DFT results

MgTiAu₂Si₂ [P6̄m2, hexagonal] by MACE-MPA-0 (machine-learned potential) → modulus of rigidity (Hill average) 41.78 GPa, E_Hill 110.0 GPa, C11 179.6 GPa, C12 89.18 GPa, C13 74.27 GPa, C33 106.3 GPa
Ta₂Mo₄CrWN₄ [I4mm, tetragonal] by SevenNet-l3i5 (machine-learned potential) → modulus of rigidity (Hill average) 82.58 GPa, E_Hill 229.6 GPa, maximum zone-centre phonon frequency ω_max of the modelled cell 696.1 cm^-1, νH 0.390, longitudinal sound velocity vl (polycrystalline) 6.231 km s⁻¹, shear sound speed (polycrystalline) 2.643 km s⁻¹
Ge3CO8 [C2] by DFT (r2SCAN) → modulus of rigidity (Hill average) 19.11 GPa, E_Hill 50.65 GPa, νH 0.325, longitudinal sound velocity vl (polycrystalline) 4.756 km s⁻¹, shear sound speed (polycrystalline) 2.420 km s⁻¹
SrLu₂S₂H₄ [I4/mmm, tetragonal] by DFT-PBEsol → modulus of rigidity (Hill average) 58.75 GPa, E_Hill 141.6 GPa, C11 166.1 GPa, C12 37.77 GPa, C13 46.72 GPa, C33 129.7 GPa
SnGe₄Si [P3m1, trigonal] by PET-OMAD-S (machine-learned potential) → modulus of rigidity (Hill average) 32.00 GPa, E_Hill 81.77 GPa, C11 108.6 GPa, C12 37.85 GPa, C13 34.70 GPa, C33 119.8 GPa
Sc₄Si₃GeO₁₄ [Pm, monoclinic] by MACE-MPA-0 (machine-learned potential) → modulus of rigidity (Hill average) 61.94 GPa, E_Hill 156.6 GPa, νH 0.264, longitudinal sound velocity vl (polycrystalline) 7.367 km s⁻¹, shear sound speed (polycrystalline) 4.171 km s⁻¹, Debye temperature ΘD from the average sound velocity 605.1 K
CaMgS₂ [P4/mmm, tetragonal] by PET-MAD-S 1.6 (machine-learned potential) → modulus of rigidity (Hill average) 46.35 GPa, E_Hill 113.2 GPa, energy difference ΔE with respect to the R3̄m phase 54.71 meV/atom, νH 0.221, longitudinal sound velocity vl (polycrystalline) 7.066 km s⁻¹, shear sound speed (polycrystalline) 4.230 km s⁻¹
CsRbLi₄Bi₂ [Pmm2, orthorhombic] by DFT (LDA) → modulus of rigidity (Hill average) 11.37 GPa, E_Hill 28.12 GPa, maximum zone-centre phonon frequency ω_max of the modelled cell 398.1 cm^-1, νH 0.237, longitudinal sound velocity vl (polycrystalline) 2.676 km s⁻¹, shear sound speed (polycrystalline) 1.571 km s⁻¹
La₂B₂O₄SeS [Cm, monoclinic] by SevenNet-0 (machine-learned potential) → modulus of rigidity (Hill average) 12.79 GPa, E_Hill 35.07 GPa, νH 0.371, longitudinal sound velocity vl (polycrystalline) 4.199 km s⁻¹, shear sound speed (polycrystalline) 1.901 km s⁻¹, Debye temperature ΘD from the average sound velocity 226.8 K
LuIn₃GaN₅ [R3m, rhombohedral] by PET-OMAD-S (machine-learned potential) → modulus of rigidity (Hill average) 47.58 GPa, E_Hill 127.8 GPa, C11 212.6 GPa, C12 98.61 GPa, C13 87.35 GPa, C33 246.5 GPa
Cs₂ZnSn [Cmcm, orthorhombic] by SevenNet-l3i5 (machine-learned potential) (remark: doubtful: it relaxed to a cell whose proportions differ from the given one's by over 8%) → modulus of rigidity (Hill average) 4.14 GPa, E_Hill 10.99 GPa, maximum zone-centre phonon frequency ω_max of the modelled cell 219.1 cm^-1, νH 0.328, longitudinal sound velocity vl (polycrystalline) 1.977 km s⁻¹, shear sound speed (polycrystalline) 1.001 km s⁻¹
Cs₃RbBr₃I [Amm2, orthorhombic] by DFT-PBEsol → modulus of rigidity (Hill average) 5.54 GPa, E_Hill 14.41 GPa, maximum zone-centre phonon frequency ω_max of the modelled cell 85.71 cm^-1, enthalpy of mixing ΔH_mix from the Cmmm end members Rb₄Br₃I and Cs₄Br₃I 1.640 meV/atom, νH 0.301, longitudinal sound velocity vl (polycrystalline) 2.277 km s⁻¹
CdGa₂PbAs₄ [I4̄2m, tetragonal] by MACE-MPA-0 (machine-learned potential) → modulus of rigidity (Hill average) 17.03 GPa, E_Hill 45.78 GPa, C11 59.49 GPa, C12 40.74 GPa, C13 42.52 GPa, C33 72.16 GPa
LiScAuTl [F-43m] by PET-MAD-S 1.6 (machine-learned potential) → modulus of rigidity (Hill average) 24.10 GPa, E_Hill 64.93 GPa, C11 79.00 GPa, C12 66.88 GPa, C44 54.63 GPa, νH 0.347
PdAs₂ [C2/c, monoclinic] by DFT (LDA) → modulus of rigidity (Hill average) 45.81 GPa, E_Hill 118.8 GPa, νH 0.296, longitudinal sound velocity vl (polycrystalline) 4.594 km s⁻¹, shear sound speed (polycrystalline) 2.471 km s⁻¹
Ti₂GeO [R3̄m, rhombohedral] by SevenNet-0 (machine-learned potential) (remark: doubtful: the cell is unstable against strain in DFT) → modulus of rigidity (Hill average) 46.90 GPa, E_Hill 128.3 GPa, C11 225.3 GPa, C12 115.6 GPa, C13 136.0 GPa, C33 226.3 GPa
Cs₂Rb₂OAt₂ [I4/mmm, tetragonal] by PET-MAD-S 1.6+D3(BJ) (machine-learned potential) → modulus of rigidity (Hill average) 5.94 GPa, E_Hill 14.90 GPa, C11 16.63 GPa, C12 6.85 GPa, C13 5.40 GPa, C33 22.89 GPa
Li₃HF₂ [C2/c, monoclinic] by PET-OMAD-S (machine-learned potential) → modulus of rigidity (Hill average) 54.45 GPa, E_Hill 124.1 GPa, maximum zone-centre phonon frequency ω_max of the modelled cell 1054 cm^-1, enthalpy of mixing ΔH_mix from the Fm3̄m end members LiF and LiH 13.74 meV/atom, νH 0.139, longitudinal sound velocity vl (polycrystalline) 7.934 km s⁻¹
La₄Al₂O [I4/mmm, tetragonal] by SevenNet-0 (machine-learned potential) → modulus of rigidity (Hill average) 12.51 GPa, E_Hill 34.95 GPa, C11 111.2 GPa, C12 55.21 GPa, C13 35.89 GPa, C33 63.65 GPa
Ti₃TaGa₂C₂ [P3m1, trigonal] by PET-MAD-S 1.6 (machine-learned potential) → modulus of rigidity (Hill average) 108.7 GPa, E_Hill 259.6 GPa, C11 269.9 GPa, C12 65.61 GPa, C13 78.70 GPa, C33 290.2 GPa
Ca₄Se₂BrCl₃ [Cm, monoclinic] by PET-OMAD-S+D3(BJ) (machine-learned potential) → modulus of rigidity (Hill average) 16.82 GPa, E_Hill 42.42 GPa, νH 0.261, longitudinal sound velocity vl (polycrystalline) 3.979 km s⁻¹, shear sound speed (polycrystalline) 2.263 km s⁻¹, Debye temperature ΘD from the average sound velocity 254.4 K
MoPt₄ [I4/m, tetragonal] by PET-OMat-S (machine-learned potential) → modulus of rigidity (Hill average) 100.2 GPa, E_Hill 266.2 GPa, C11 366.6 GPa, C12 188.4 GPa, C13 214.1 GPa, C33 354.6 GPa
Tl₇InS₄ [P3m1, trigonal] by PET-MAD-S 1.6 (machine-learned potential) → modulus of rigidity (Hill average) 9.25 GPa, E_Hill 23.89 GPa, maximum zone-centre phonon frequency ω_max of the modelled cell 205.9 cm^-1, enthalpy of mixing ΔH_mix from the P3̄m1 end members In₂S and Tl₂S 1.218 meV/atom, νH 0.292, longitudinal sound velocity vl (polycrystalline) 2.029 km s⁻¹
Nb5WC3 [P3m1] by MACE-MPA-0 (machine-learned potential) → modulus of rigidity (Hill average) 84.10 GPa, E_Hill 225.8 GPa, C11 400.4 GPa, C12 168.9 GPa, C13 153.1 GPa, C33 404.1 GPa